According to DFT (PBEsol), a (11$\bar{2}$0) slab of lead sulfide in P6$_{3}$/mmc (thickness t = 8.1 Å) has a specific surface energy of 0.34 J/m². At the DFT (PBEsol) level, Cu substituting for Be (site 1 of 2) in Be2SnSiP4 in I-4 (1 in 10) shows a calculated largest E$_{g}$ near the Fermi energy of 0.524 eV and a calculated gap between the highest occupied and lowest unoccupied levels of 0.000 eV.